Simulation summary

The point defect V_Se^0 (site 3 of 3) in BiSb3Se3Te3 in Cm (30-site supercell, all Δμ = 0 relative to the elemental phases) was studied in LDA (remark: doubtful: it includes the strain energy of another functional's geometry), where its defect formation energy equals 2.26 eV.